| crystal | theory | remark | result |
|---|---|---|---|
| KNbO$_{3}$–KSb$_{0.25}$Ta$_{0.75}$O$_{3}$ heterointerface on a (001) PrScO$_{3}$ substrate | a dielectric-dependent hybrid + spin-orbit coupling | this method failed a lab check: barrier for electrons | conduction band offset E$_{c}$(second layer) − E$_{c}$(first layer) 0.826 eV |
| Fm-3m TiC(100) on R-3m NaScO2(10-14) | r²SCAN+rVV10 | - | shortest nearest-neighbor distance across the interface 2.03 angstrom; dipole-induced potential shift at the interface 1.08 eV |
| Li (111) [Im$\bar{3}$m] on top of MgO$_{2}$H$_{2}$ (0001) [P$\bar{3}$m1] | r²SCAN+rVV10 | - | shortest nearest-neighbor distance across the interface 2.02 angstrom; dipole-induced potential shift at the interface 3.33 eV |
| Pt2Ge on InP(110) | r²SCAN with HSE06 band edges | this method failed a lab check: a barrier's change between two contacts on one III–V crystal; this method failed a lab check: a barrier's change between two nitrides or other such compounds on Si or Ge | electron Schottky barrier 0.38 eV; hole Schottky barrier 0.96 eV |
| Rh (111) [Fm$\bar{3}$m] on top of ZrO$_{2}$ (101) [P4$_{2}$/nmc] | r²SCAN+rVV10 | this method failed a lab check: work of separation | work of separation per unit area 1.59 J/m2 |
| Pt2Ga3 on GaN(000-1) | r²SCAN with HSE06 band edges | this method failed its lab check | electron Schottky barrier 1.02 eV; hole Schottky barrier 2.13 eV |
| SiO$_{2}$/Fe$_{3}$W interface | r2SCAN | a learned potential made the glass | Φ$_{m}$,eff 4.262 eV; vacuum work function of the electrode cleaved from the insulator 4.147 eV |
| ZrO$_{2}$/largely disordered Lu$_{3}$W interface | r2SCAN | a learned potential made the glass; this method failed its lab check | Φ$_{m}$,eff 3.449 eV |